r2SCAN predicts that La3Pd4Si4 (lanthanum palladium silicide) (space group Immm) has a resistivity ρa at room temperature of 55 μΩ-cm, an electrical resistivity along the b axis at room temperature of 63 μΩ-cm and a ρc(300 K) of 100 μΩ-cm.
r2SCAN predicts that SrScRuO6 (space group P312) (remark: may be too low, without LO-TO splitting) has an upper limit of the phonon spectrum of 723 cm-1.
r2SCAN predicts that L10 FePd (T/K = 300) (remark: metallic, and in good metals electrons carry most of the heat; the lattice part leaves out scattering by electrons, so may be too high) has an electronic contribution to the thermal conductivity (WF law, PBEsol, 300 K) of 320 W m⁻¹ K⁻¹, a phononic part of the thermal conductivity for heat flow along the crystallographic a axis of 9.0 W m⁻¹ K⁻¹, a lattice contribution to the b-axis thermal conductivity of 9.0 W m⁻¹ K⁻¹ and a lattice thermal conductivity κl in the c direction of 7.1 W m⁻¹ K⁻¹.
r²SCAN+rVV10 and r²SCAN gives CdIn4I6 (space group P4/mnc) a position of the strongest infrared absorption band of 37 cm-1, a highest infrared intensity among the vibrational modes of 387 km/mol, a summed IR intensity ΣI_IR of 1531 km/mol and a maximum polar-mode LO frequency ωLO of 152 cm-1.
r²SCAN+SOC predicts that p-type conduction in Sc2WO6 (scandium tungsten oxide) (space group P42/mnm) has a thermoelectric power (TEP) at room temperature with doping of 1e+18 per cubic centimetre of 590 μV/K, a thermoelectric power (TEP) at room temperature with doping of 1e+19 per cubic centimetre of 393 μV/K, a thermoelectric power (TEP) at room temperature with doping of 1e+20 per cubic centimetre of 203 μV/K and a thermoelectric power (TEP) at room temperature with doping of 1e+21 per cubic centimetre of 59 μV/K.
r²SCAN+SOC gives AgMnO4 (silver manganese oxide) (space group P21/c) (remark: The undoped crystal's own electrons and holes change the coefficient by 10 μV/K or more up to 10¹⁸ per cm³ at 600 K and up to 10²⁰ at 900 K, and the second set's often at heavier doping and lower temperature too. Those values hang on the gap, and on giving electrons and holes the same relaxation time. r2SCAN usually makes a gap too narrow. HSE06 gives these bands a gap of 1.41 eV) a relaxation-time-normalized electrical conductivity of the undoped crystal at 600 K of 0.011 ×10¹⁸ per Ω m s and a relaxation-time-normalized electrical conductivity of the undoped crystal at 900 K of 0.17 ×10¹⁸ per Ω m s.
r²SCAN+SOC predicts that p-type conduction in CaB2O4 (space group Pbcn) has a maximum S²σ/τ at room temperature of 11 ×10¹⁰ W/(m K² s), a maximum S²σ/τ at 600 K of 20 ×10¹⁰ W/(m K² s) and a maximum S²σ/τ at 900 K of 23 ×10¹⁰ W/(m K² s).
r2SCAN predicts that ordered Sr0.8Ca0.2O (space group I4/m) has a vibrational contribution to the free energy at 50 K of 43 meV atom⁻¹, a vibrational contribution to the free energy at 100 K of 41 meV atom⁻¹, a vibrational contribution to the free energy at 200 K of 28 meV atom⁻¹, a vibrational contribution to the free energy at 298 K of 6 meV atom⁻¹, a vibrational contribution to the free energy at 600 K of -104 meV atom⁻¹ and a vibrational contribution to the free energy at 1000 K of -309 meV atom⁻¹.
r²SCAN+SOC predicts that p-type conduction in CaTe3O8 (space group C2/c) has a thermoelectric power (TEP) at 900 K with doping of 1e+18 per cubic centimetre of 759 μV/K, a thermoelectric power (TEP) at 900 K with doping of 1e+19 per cubic centimetre of 560 μV/K, a thermoelectric power (TEP) at 900 K with doping of 1e+20 per cubic centimetre of 362 μV/K and a thermoelectric power (TEP) at 900 K with doping of 1e+21 per cubic centimetre of 159 μV/K.
r2SCAN gives BiTeO4 (space group C2) a position of the strongest infrared absorption band of 328 cm-1, a highest infrared intensity among the vibrational modes of 480 km/mol, a summed IR intensity ΣI_IR of 6411 km/mol and a maximum polar-mode LO frequency ωLO of 741 cm-1.
HSE06 predicts that Mg2GeSe4 (space group Pnma) has an electronic part of the relative permittivity (εel) of 5.85, an index of refraction of 2.42, a refractive index anisotropy (Δn) of 0.182, a below-bandgap Fresnel reflectance of 0.172 and an electronic polarizability of 24.8 Å³ per formula unit.
r2SCAN predicts that ZnGe(PO4)2 (space group C2/m) (T/K = 300) has a median vg of heat-carrying phonons along the direction of lowest κ of 1.5 km/s and a median relaxation time τ of the heat carriers in the most thermally resistive direction of 1.4 ps.